Calculations on tetragonal Nb<sub>2</sub>CN (#121) with r2SCAN yield a density ρ of 8.00 g cm⁻³, a signed distance to the hull of all other phases (positive above) of 105 meV atom⁻¹, a cohesive energy E<sub>c</sub> of 7.20 eV per atom and a total density of states (TDOS) at E<sub>F</sub> of 0.46 per eV per atom.